TASK run on La2Ni2Au3 (space group #12) finished: mean density of states in a window of roughly ±0.2 eV centred on EF = 0.432 states/eV per atom
PBEsol run on Zr2ScNi3 (space group #71) (remark: doubtful: the average over energy may be far from the value at the Fermi level itself, and can even change the other way) finished: mean density of states in a window of roughly ±0.2 eV centred on EF = 0.779 states/eV per atom
LDA (VWN) run on CrMn2Fe (space group Fm-3m) (remark: doubtful) finished: mean density of states in a window of roughly ±0.2 eV centred on EF = 1.223 states/eV per atom, average vF = 1.956 10⁵ m/s, spin polarization P close to the Fermi level = 45.01 %, highest spin moment of any atom = 2.070 μ_B
PBEsol run on YNiAl4Sn2 (space group #166) finished: mean density of states in a window of roughly ±0.2 eV centred on EF = 0.221 states/eV per atom, VRH shear modulus G = 42.14 GPa, Young's modulus (Voigt–Reuss–Hill average) = 107.5 GPa, C11 = 141.1 GPa, C12 = 54.42 GPa, C13 = 50.67 GPa